Formula, System, Theory, Remark, Mean adsorption energy per adsorbate at 10.0 per nm² (negative values mean binding) [eV]
adsorbed layer of NO on Al-terminated NiAl(100), slab area 1.0 × 10⁻¹⁴ cm² per cell, rev-vdW-DF2, not checked against measurements; at best metastable in rev-vdW-DF2; lies above a mixture of thinner and denser layers in rev-vdW-DF2, -3.40